DFT results

Formula & Symmetry & Case & Functional & Remark & Result \\
\hline
alpha-quartz SiO2 & P3221 & Ag on Si's site, charge 0, spin 1/2, about C2 symmetry, nucleus: Si with 4 O at 1.60 to 1.62 Å, 3.6 Å from the atom with the most spin, mean of 2 alike & PBEsol on HSE06 geometries & HSE06, which gave the structure, may spread the hole too far & net spin on the atom (in its Voronoi cell) 0.002 electrons \\
wurtzite Al$_{0.67}$Sc$_{0.33}$N containing 8.33 at.% boron relative to total cations & - & (0001)-oriented film at -1% biaxial strain, single Al$_{28}$Sc$_{16}$B$_{4}$N$_{48}$ special quasirandom structure, monodomain & r²SCAN & not checked against measurements & piezoelectric constant e33 1.78 C/m²; piezoelectric constant e31 -0.74 C/m²; piezoelectric constant e15 -0.31 C/m²; piezoelectric constant e31,f of a clamped film -1.77 C/m² \\
cyclo[CH2CH2CH2CHCH2CH2CHCH] adsorbed on Ir(211) & - & - & rev-vdW-DF2 & - & shortest bond from adsorbate C to surface Ir 2.11 Å; shortest bond from adsorbate H to surface Ir 1.96 Å; longest C-C bond length within the adsorbate 1.54 Å; C-H bond length within the adsorbate 1.17 Å \\
amorphous InGaZnO4 (cooled at 270 K/ps) & - & In atom (bonded to 6 O; 3.32 Å from the defect) at an O vacancy (charge +2; the missing O was bonded to 1 In and 2 Zn; nearest metals Zn at 1.9 Å, Zn at 2.3 Å, In at 2.4 Å, Zn at 3.3 Å and In at 3.3 Å) & HSE06 on r2SCAN geometries & such values missed their lab check, which had only other elements; a learned potential made the glass & quadrupole coupling C_Q of ¹¹⁵In 174 MHz \\
LuSi & Cmcm & oxygen displaced off-center from the silicon lattice site & RPBE + defect scattering theory & not checked against measurements; another form has nearly the same energy & residual resistivity in the dilute limit (averaged over directions) 50.9 μΩ cm per at.% \\
one Ir atom on free-standing pristine monolayer 1H-WSe2, at 4% biaxial tension & - & where it lands & r2SCAN+rVV10 & this method missed its lab check & distance from the sheet's mid-plane 2.59 Å \\
beta-LiAl & - & r2SCAN-optimized geometry & PBEsol + Boltzmann transport with a constant mean free path & not checked against measurements & transverse orbital magnetoresistance Δρ/ρ (averaged over three axes, with field times mean free path at 100 T nm) 3.6 %; transverse orbital magnetoresistance Δρ/ρ (averaged over three axes, with field times mean free path at 1000 T nm) 110 %; longitudinal orbital magnetoresistance Δρ/ρ (averaged over three axes, with field times mean free path at 100 T nm) 1.7 %; longitudinal orbital magnetoresistance Δρ/ρ (averaged over three axes, with field times mean free path at 1000 T nm) 37 % \\
pristine Rh(111) & - & surface Rh atom (bonded to 9 Rh, and to 2 C of the adsorbate; 0.1 Å above the adsorbate-free surface's top heavy atom; one of 2 alike) beside intact adsorbed aniline, θ = 1.01 nm⁻² & PBEsol ΔSCF on r2SCAN+rVV10 geometries & its lab check passed, but had no case like this & core-level Rh 3d5/2 binding energy (from the Fermi level, calibrated to one measured line) 307.14 eV; core-level Rh 3d5/2 binding-energy shift (relative to the substrate's own line) -0.08 eV \\